Ru(0001) slab with H adatoms in threefold fcc sites at full monolayer coverage, surface Ru atom (bonded to 3 H and 9 Ru, and to Si of the adsorbate; 0.3 Å above the adsorbate-free surface's top heavy atom) beside reacted SiI4 (split into I3Si (on Ru) and I (on Ru)), coverage 0.99 per nm² by r2SCAN+rVV10 (remark: other products may be lower) → shortest bond length Ru-H 1.75 Å, longest bond length Ru-H 1.77 Å, shortest bond length Ru-Ru 2.69 Å, longest bond length Ru-Ru 2.88 Å, bond length Ru-Si (to the adsorbate) 2.41 Å
α-cristobalite SiO2(101) with 4.9 single silanols per nm², band of the O-H stretch of hydrogen-bonded OH bonded to In and Si (one mode per cell) at the reacting site after the step O-H* + InMe3 → O-InMe2* + CH4, 1.6 nm² cell by DFT (PBEsol) (remark: not checked against measurements; the product may have lower forms) → infrared intensity (per cell, field normal to the surface) 2.9 km/mol
the gas-phase dissociative electron attachment e⁻ + TiCl4(AsH3) → TiCl3(AsH3)⁻ + Cl by PBE0-D3(BJ)//ωB97X-D3(BJ) (remark: not checked against measurements) → thermochemical threshold energy at 0 K 1.41 eV
RuCp2 adsorbed on 4H-SiC(0001), with one OH on each top Si atom, coverage 1.02 per nm², intact by HSE06-D3//r2SCAN+rVV10 (remark: not checked against measurements; an idealized termination) → adsorption energy (negative if bound) -0.58 eV